[r2SCAN+rVV10] InSiS3 (space group P-31m), neutral Si vacancy: change of the net moment by a vacancy = 0.00 μB
[r2SCAN+rVV10] tetragonal Al2TeS2 (space group #109): density = 3.24 g/cm³, energy above competing phases = -8 meV/atom, cohesive energy = 4.25 eV/atom